DFT results

fcc niobium dihydride was studied in r²SCAN, where its cell length a equals 4.547 angstrom. In experiments on it, a = 4.56 Å (fluorite).
Within LAK with a full core hole on r2SCAN geometries, an O atom (neighbours Ga at 1.84 Å (which has 4 O), Zn at 1.88 Å (3 O), In at 2.15 Å (5 O); 2.98 Å from the defect) at an O vacancy (charge +2; the missing O was bonded to 1 In, 1 Ga and 1 Zn; nearest metals In at 2.2 Å, Zn at 2.2 Å, Ga at 2.8 Å, Zn at 3.1 Å and In at 3.5 Å) in low-density non-crystalline InGaZnO4 (mass density 5.24 g/cm³) (1 eV broadening, energy scale calibrated to ZnO's measured peak) (remark: such values missed their lab check; a learned potential made the glass; includes a lasting rearrangement of the glass) is found to have an O K-edge absorption onset at a cross section of 0.25 Mb of 531.78 eV, a centre of gravity of the oxygen K-edge X-ray absorption spectrum over 528–548 eV of 538.42 eV, a X-ray absorption peak energy Ep (O K edge, 1st of 5 peaks) of 533.1 eV, an O K-edge absorption peak energy (2nd of 5 peaks) of 536.2 eV, a hν at O K-edge XAS peak 3 of 5 of 539.8 eV and a position of the 4th of 5 absorption peaks at the O K edge of 541.7 eV.
the aqueous-phase Ge–Ge cleavage reaction of Ge(GeH3)2F-GeH3 (a cluster model for Ge) with F⁻ (3 further explicit waters, etchant at 1 mol/L, associative path) was studied in ωB97M-V/SMD//B3LYP-D4 (remark: this method missed its lab check), where its G_rel of the reactant complex (RC) at 25 °C, with the infinitely separated reactants set to zero equals 33.8 kJ mol⁻¹, its ΔG of the first intermediate (adduct) vs. separated reactants at 25 °C equals 12.3 kJ mol⁻¹, its G(INT2) − G(separated reactants) at 25 °C (bond broken, new group on the center) equals 111.6 kJ mol⁻¹, its Gibbs free energy of TS3 (H transfer) relative to the separated reactants at 25 °C equals 131.0 kJ mol⁻¹ and its Gibbs free energy change from the separated reactants to the product complex at 25 °C equals 23.0 kJ mol⁻¹.
Within B2GP-PLYP-D3(BJ)//ωB97X-D3(BJ), gaseous SiMeCl (name: chloro(methyl)silicon) is found to have an EA_ad of 0.81 eV.
Within r2SCAN+rVV10, B-substituted AlN in the rocksalt structure (B cation-site fraction 2.08%) (stress-free, one quasi-random Al47BN48 cell) is found to have an average volume per cation of 16.44 Å³.
Within r2SCAN+rVV10, a free-standing (001) slab of polar orthorhombic (Pca21) HfO2 with 8 cation layers (polar axis c, with 2 × (O replaced by 2 F) on each face per 26 Å² cell, faces named by its polarization as cut) (remark: not checked against measurements; the film left that phase as it relaxed, and what it became depends on the search) is found to have a separation of cation layers 7 and 8 (layer 1 at the face with positive polarization charge) of 2.812 angstrom.
Within rev-vdW-DF2, Al(CH3)ClF adsorbed on Al-terminated γ-TiAl(110) is found to have a ZPE change on adsorption of 0 eV, a net atoms-in-molecules (AIM) charge of the adsorbate of -1.03 e, an adsorbate-induced work function change, one adsorbate per 1.37 nm² of 0.32 eV and an upper end of the adsorbate's harmonic vibrational spectrum of 2999 cm⁻¹.
Within r²SCAN, tetragonal (P42/nmc) Hf0.5Zr0.5O2 with Ga on 6.25% of the cation sites and compensating vacancies on 1.56% of the O sites (clamped to the polar phase's (001) plane at -3% biaxial strain, in its own lowest orientation, one quasi-random Hf15Zr15Ga2O63 cell) (remark: not checked against measurements; the tetragonal cell is distorted, and is tetragonal only on average) is found to have a mean optical dielectric constant of 4.78.
CaHg2 (P6/mmm, No. 191) (r2SCAN structure) was studied in PBEsol, where its mean Fermi velocity vF equals 8.27 ×10⁵ m/s.
HfCp2Me2 adsorbed on bare RuO2(110) (coverage 0.85 per nm², intact) was studied in r2SCAN+rVV10 (remark: the slab's magnetism is unchecked; the slab's magnetism is probably much exaggerated; at best metastable, as a reacted form is lower in r2SCAN+rVV10), where its net QTAIM charge of the adsorbate equals 0.34 e, its adsorption-induced work function change equals -1.52 eV and its adsorbate spin magnetic moment from Hirshfeld partitioning (absolute value) equals 0.00 Bohr magnetons.
a carbon dangling bond back-bonded to three silicon atoms near the interface of SiO2 on the polar basal faces of 4H-SiC (model #3) (0.8 Å into the 4H-SiC from interface 2, the C face, (000-1), of 4H-SiC against SiO2, total charge +1, reaction: C-H → bare C + H in a nearby bond) was studied in HISS (remark: one path at one site in one model; the bonds that change differ from those named; the same calculation in HSE06 missed its lab check), where its reverse energy barrier equals 0.97 eV.
Within r²SCAN, an In atom (bonded to 6 O; to 5 O without the defect; 2.41 Å from the defect) at interstitial H (charge +1; as a hydroxyl; nearest metals Zn at 2.3 Å, Zn at 2.4 Å, In at 2.4 Å, Zn at 2.4 Å and In at 2.8 Å) in amorphous In-Zn oxide (In:Zn = 1:2) (remark: not checked against measurements; a learned potential made the glass; without the cell's charged background, about 0.2 eV higher per unit of positive charge; with the core hole its sign may differ) is found to have an In 1s BE shift (initial state only) vs. mean In BE of the defect-free film of 0.08 eV and an initial-state In 1s core-level binding energy shift relative to the same atom in the defect-free structure of 0.27 eV.